r2SCAN predicts that Mn (space group Im3̄m, cubic) has an asymptotic Curie temperature of -1760 K.

r²SCAN+U gives Eu2AgSi3 (space group Fddd) an asymptotic Curie temperature of -3.3 K.

r2SCAN gives Sr4Fe3MoO12 (space group Im-3m) an asymptotic Curie temperature of -253 K.

r2SCAN gives YCr₂C₂ (space group Fddd, orthorhombic) (remark: With all its spins parallel, the crystal lies 48 meV per spin above this order in r2SCAN, which is far more than in the model. So its spins don't follow the model, and none of these values can be relied on) an asymptotic Curie temperature of 629 K.

r²SCAN+U gives Eu₂OI₂ (space group Ibam, orthorhombic) an asymptotic Curie temperature of 22 K.

r2SCAN gives CaLa₃Mn₄O₁₀ (space group Pc, monoclinic) an asymptotic Curie temperature of -179 K.

r2SCAN gives Co3RuAl4 (space group P4/mmm) an asymptotic Curie temperature of -306 K.

r2SCAN predicts that Ti₅InGa₂ (space group I4/mcm, tetragonal) (remark: With all its spins parallel, the crystal lies 5.2 meV per spin above this order in r2SCAN, which is far more than in the model. So its spins don't follow the model, and none of these values can be relied on) has an asymptotic Curie temperature of 438 K.